First-principles data

Q: What does DFT (r2SCAN) give for Ca₆Zn₅Ga (space group Cmmm, no. 65)?
A: The lattice constant a is 5.148 Å, the lattice constant b is 15.47 Å, the lattice constant c is 7.340 Å, the density is 3.619 g/cm³, the mean distance to the nearest neighbour is 3.156 Å and the shortest distance between two atoms is 3.146 Å.

Q: What does hybrid DFT (HSE06) give for the (100) surface of EuPdGe3 (space group I4mm) (8.9 Å film)?
A: The calculated band gap is 0.0 eV.